Simulation summary

H interstitial in amorphous In-Ga-Mg-O (In:Ga:Mg = 1:1:1), realization no. 6 of the 154-atom cell, electron chemical potential at the CBM, atomic reference ½H2 by HISS (remark: a learned potential made the glass; not checked against measurements; includes a lasting rearrangement of the glass) => ΔEf of OH adjacent to two trapped electrons at its lowest-energy site (q = -1) -1.18 eV
interstitial H in amorphous In-Ge oxide (In:Ge = 5:1), 155-atom sample no. 3, Fermi level at the conduction band minimum, against ½H2 by HSE (remark: a learned potential made the glass; not checked against measurements) => site-minimum formation energy, charge +1 -1.23 eV, defect formation energy at the lowest-energy site (q = -1, only the hydride counted for q = -1) 1.01 eV, ΔEf of OH adjacent to two trapped electrons at its lowest-energy site (q = -1) 0.18 eV
H_i in a-In-Ga-O (In:Ga = 2:1), realization no. 7 of the 180-atom cell, electron chemical potential at the CBM, atomic reference ½H2 by HSE (remark: a learned potential made the glass; not checked against measurements) => ΔEf of OH adjacent to two trapped electrons at its lowest-energy site (q = -1) 0.60 eV
interstitial H in amorphous In-Sn oxide (In:Sn = 9:1), 153-atom sample no. 4, Fermi level at the conduction band minimum, against ½H2 by HSE06 (relaxed in HSE06) (remark: a learned potential made the glass; not checked against measurements; includes a lasting rearrangement of the glass) => ΔEf of OH adjacent to two trapped electrons at its lowest-energy site (q = -1) 0.87 eV